Simulation summary

According to r2SCAN, an O atom (bonded to 2 In and 2 Zn; to 2 In and 1 Zn without the defect; 3.00 Å from the defect) at an O vacancy holding two H (charge 0; as two H on metals; the missing O was bonded to 2 Ga and 2 Zn; nearest metals Ga at 1.8 Å, Zn at 2.1 Å, Ga at 2.7 Å, Zn at 2.7 Å and Zn at 3.6 Å) in low-density amorphous InGaZnO₄ (5.24 g/cm³) (remark: such values missed their lab check; a learned potential made the glass; includes a lasting rearrangement of the glass) has a ¹⁷O NMR quadrupolar coupling parameter C_Q of 2.73 MHz and an asymmetry η_Q of the quadrupole coupling tensor of 0.85.